Ge3Si3N8 in R3; PET-OMAD-S (machine-learned potential) (remark: without LO-TO splitting); top optical phonon 894 cm-1
hexagonal Zr2TiC in P63/mmc, +0.8% isotropic strain within the (0001) plane; PBEsol; lattice constant a 3.244 Å; lattice constant c 14.97 Å; density 5.896 g/cm³; mean distance to the nearest neighbour 2.482 Å; shortest distance from Zr to its first shell of neighbours 2.286 Å; longest distance from Zr to its first shell of neighbours 2.286 Å
orthorhombic PtNiAl2 in Pmn21, ε_[010] = -3%, uniaxial; PBE; calculated band gap 0.0 eV
tetragonal Ba2HfNbO6 in P4/mmm; PBE; volume 15 Å³/atom
tetragonal PtPb3Se3Te in P4/mmm; PET-OMat-S (machine-learned potential); volume 28 Å³/atom
tetragonal YInN2 in P4/nmm; r2SCAN; mean electron mass 0.31 m_e
orthorhombic CrW2CN2 in Amm2, ε_[100] = -0.5%, uniaxial; PET-OMat-S (machine-learned potential); energy relative to the unstrained cell 0.580 meV/atom; uniaxial stress, positive in tension -3.783 GPa
tetragonal Fe5Co4Pt2Ni3 in P4mm, ε_[001] = +1.5%, uniaxial; PBE; lattice constant a 2.867 Å; lattice constant c 20.59 Å; density 10.61 g/cm³; mean distance to the nearest neighbour 2.464 Å; shortest distance from Pt to its first shell of neighbours 2.644 Å; longest distance from Pt to its first shell of neighbours 3.058 Å
Zn2SeTe in P3m1, +1.5% shear strain between [11-20] and [1-100]; PET-OMAD-S (machine-learned potential); energy relative to the unstrained cell 0.451 meV/atom; shear stress 0.374 GPa
hexagonal ZrRuC in P-62m, +2.4% isotropic strain within the (11-20) plane; PBEsol; density of states within about 0.2 eV of the Fermi level 0.480 states/eV per atom
Ti2HfCN2 in I4/mmm, -3% uniaxial strain along [001]; PBEsol; density of states within about 0.2 eV of the Fermi level 0.345 states/eV per atom; energy relative to the unstrained cell 19.61 meV/atom; uniaxial stress, positive in tension -21.50 GPa
monoclinic Ga6AlAs6Sb in Cm; PBEsol; shortest distance from Ga to its first shell of neighbours 2.454 Å; longest distance from Ga to its first shell of neighbours 2.619 Å